Calculated properties

According to PBEsol+DMFT, the intermetallic Zr3PtNi2Zn3(10-10) surface (P-62m, hexagonal) (18.0 Å film) has a maximum dynamically screened moment of a d shell in the paramagnetic state of 0.051 μB, a max. instantaneous d moment of 1.028 μB and a quasiparticle mass renormalization of 1.048.
According to r2SCAN meta-GGA, substitutional Ga on the Co site in intermetallic TaCo2Al (Fm-3m, cubic) (1 in 16) has a N(E) within ~0.4 eV of EF of 0.166 states/eV per atom, a spin polarisation in the vicinity of the Fermi level of 86.02 %, a net spin magnetization integrated over the cell of 16 μB and a largest local spin magnetic moment μ_spin of 1.260 μB.
According to CAM-B3LYP, Ge2As2Te5 (P-3m1, trigonal) has a computed largest energy gap near the Fermi level of 2.405 eV and a computed highest occupied to lowest unoccupied eigenvalue gap of 2.405 eV.
At the r2SCAN meta-GGA level, Pt substituting for Au (site 1 of 3) in Sr2Au4ZnAl3 (C222) (1 in 12) shows an a-axis lattice constant of 6.405 Å, a cell length b of 6.472 Å, a lattice parameter c of 10.21 Å, a mean distance between the dopant and its 4 nearest neighbours of 2.509 Å and a relative change in volume per atom of -0.695 %.
At the DFT-LDA level, a neutral vacancy on the Ga sublattice (site 2 of 4) in Ga4Al4As7Sb (Cm, monoclinic) (32-atom cell, from the pure elements) (remark: doubtful: it includes the strain energy of another functional's geometry) shows a formation enthalpy of 2.80 eV.
At the HSE06+SOC level, the indium gallium aluminum arsenide In3Ga2AlAs6 (Pm, monoclinic) shows a computed largest energy gap near the Fermi level of 0.617 eV and a computed highest occupied to lowest unoccupied eigenvalue gap of 0.617 eV.
At the rVV10 level, Br substituting for S (site 1 of 4) in WMo2SnS8 (P-6m2) (1 in 24) shows a N(E) within ~0.4 eV of EF of 0.296 states/eV per atom.
At the DFT (PBEsol) level, the (100) surface of Pd2PtGe2 (Cmc21) (3.8 Å film) shows a surface energy per unit area of 1.38 J/m2.
At the r2SCAN meta-GGA level, the (010) surface of CuGeSiP3 (Cm) (7.5 Å film) shows a surface energy per unit area of 0.90 J/m2.
At the DFT (PBEsol) level, a neutral Zn vacancy (site 2 of 7) in Zn7S6Se (R3m) (42-atom cell, from the pure elements) shows a formation enthalpy of 3.94 eV.
At the HISS level, the (001) surface of UMoC2 (Pnma) (16.5 Å film) (remark: doubtful: it includes the strain energy of another functional's geometry) shows a surface energy per unit area of 3.30 J/m2.
According to HISS, a neutral O interstitial defect in lanthanum silver silicide La2AgSi3 (P-6m2, hexagonal) (24-atom cell) has a N(E) within ~0.4 eV of EF of 0.343 states/eV per atom.
At the HSE03 level, the intermetallic ScZr2Fe(001) surface (Pnma, orthorhombic) (8.5 Å film) shows a vacuum work function of 3.51 eV.
At the HSE06 hybrid DFT level, the zirconium tin oxide Zr6Sn2O (P4/mnc, tetragonal) shows a N(E) within ~0.4 eV of EF of 0.476 states/eV per atom.
At the r2SCAN meta-GGA level, the La3Si2C2(100) surface (I4/mmm, tetragonal) (3.8 Å film) shows a N(E) within ~0.2 eV of EF of 0.767 states/eV per atom.
According to DFT (PBEsol), the (110) surface of Sc2NiAg (P4/mmm) (6.7 Å film) has a computed E_gap of 0.00 eV.
At the DFT (PBEsol) level, substitutional As on the Ge site (next to 4 Pt) in titanium platinum nickel germanide Ti4Pt3NiGe4 (Amm2, orthorhombic) (1 in 8) shows a substitution energy of 0.60 eV.
At the BEEF-vdW level, the Na3Ba3AsSb2(10-10) surface (P-62m, hexagonal) (7.2 Å film) shows an IP of 3.17 eV.
At the r2SCAN meta-GGA level, a (11-20) film of Ti2GaN (about 9 Å thick (on the ordered crystal's own axes), with Fe for the outermost Ti) shows a magnetic moment of 0.37 μB per atom.
At the r2SCAN meta-GGA level, the intermetallic LaZn5Ga2(100) surface (Immm, orthorhombic) (10.1 Å film) shows a surface energy per unit area of 1.09 J/m2.
In experiments on AgF2 (Pbca), the formation enthalpy is -86 kcal/mol (298 K). At the r2SCAN+rVV10 level, AgF2 (I4/mcm) shows a formation enthalpy of -1.32 eV/atom.
According to r2SCAN+D3(BJ), a neutral He interstitial defect in intermetallic Ag2Cu (P4/mmm, tetragonal) (24-atom cell) has a N(E) within ~0.4 eV of EF of 0.241 states/eV per atom.
At the MS0 level, the HfTeH2(11-20) surface (R3m, rhombohedral) (10.6 Å film) shows an IP of 4.89 eV.
At the HSE12 level, Sn substituting for V in V2OF4 (P-1) (1 in 8) shows a computed largest energy gap near the Fermi level of 3.110 eV, a computed highest occupied to lowest unoccupied eigenvalue gap of 3.110 eV, a net spin magnetization integrated over the cell of 13 μB and a largest local spin magnetic moment μ_spin of 1.639 μB.
At the DFT (PBEsol) level, neutral P on the Al site (site 2 of 7) in Al7P5As2 (Cm, monoclinic) (42-atom cell, from the pure elements) (remark: doubtful) shows a formation enthalpy of 2.66 eV.
According to HSE06 hybrid DFT, substitutional C on the N site in zirconium tin nitride Zr3SnN (Cmcm, orthorhombic) (1 in 6) has a N(E) within ~0.4 eV of EF of 0.379 states/eV per atom.
At the GAM level, Bi substituting for Al (next to 3 C) in Al6C3N2 (R-3m) (1 in 18) (remark: doubtful: the moment doesn't fit the electron count, so bands are partly filled on this k-mesh) shows a net spin magnetization integrated over the cell of 0.520 μB and a largest local spin magnetic moment μ_spin of 0.008 μB.
At the rev-vdW-DF2 level, ordered In0.5Ga2.5S4 (P2/m, monoclinic) shows a crystal density of 4.419 g/cm³, an average distance from each atom to its closest neighbor of 2.451 Å, an a-axis lattice constant of 6.308 Å, a cell length b of 3.614 Å, a lattice parameter c of 12.07 Å and a conventional unit-cell parameter β of 100.6 degrees.
According to r2SCAN meta-GGA, SrHSBr (P63mc, hexagonal) has an a-axis lattice constant of 4.675 Å, a lattice parameter c of 11.96 Å, a crystal density of 2.944 g/cm³, an average distance from each atom to its closest neighbor of 2.199 Å and a minimum distance between any two atoms of 1.339 Å.
At the r2SCAN meta-GGA level, the (010) facet of niobium molybdenum silicide Nb2Mo3Si10 (Fmmm, orthorhombic) (8.0 Å film) shows a vacuum work function of 4.37 eV.
At the r2SCAN meta-GGA level, substitutional Sn on the Ga site (next to 3 As and 1 P) in ordered GaP0.125As0.875 (I-42m, tetragonal) (1 in 16) shows an a-axis lattice constant of 5.696 Å, a lattice parameter c of 22.69 Å, a mean distance between the dopant and its 4 nearest neighbours of 2.614 Å and a relative change in volume per atom of 2.643 %.
According to DFT-LDA, a two-dimensional crystal of SiSe2 (P-4m2, tetragonal) (3 layers) has an IP of 4.60 eV.